Calculated properties

- Ca3Sr3As4P2 (P-62m, no. 189): MACE-MPA-0 (machine-learned potential) bulk modulus 45 GPa
- PdAu2Sn4 (R-3m, no. 166): HSE06 bulk modulus 83 GPa
- Li2Sn2BrCl5 (P1, no. 1): MACE-MPA-0 (machine-learned potential) bulk modulus 8 GPa
- SrVAsO6 (P312): HSE06 bulk modulus 118 GPa
- SrCd2F6 (P-31m): PET-MAD-S 1.6+D3(BJ) (machine-learned potential) bulk modulus 60 GPa
- Zr2Si3C5 (Imm2): r²SCAN bulk modulus 147 GPa
- GaTaSe4 (P2/c, no. 13): PBEsol bulk modulus 35 GPa
- Al2TeSe (R3m): PBEsol+D3 bulk modulus 32 GPa